Computed values

formula, functional, remark, decadic logarithm of the reaction rate constant in cm³ per molecule per second at 100 °C in the high-pressure limit, decadic logarithm of the reaction rate constant in cm³ per molecule per second at 200 °C in the high-pressure limit, decadic logarithm of the reaction rate constant in cm³ per molecule per second at 300 °C in the high-pressure limit, decadic logarithm of the reaction rate constant in cm³ per molecule per second at 400 °C in the high-pressure limit
gas-phase ligand exchange Ru(CH3)Cp(CO)2 + Si2H6 → RuHCp(CO)2 + CH3SiH2SiH3, transition-state theory with Eckart tunneling on PBE0-D3(BJ)//ωB97X-D3(BJ), "not checked against measurements; part of the path wasn't followed, so the barrier may be higher", -38.6, -33.6, -30.4, -28.0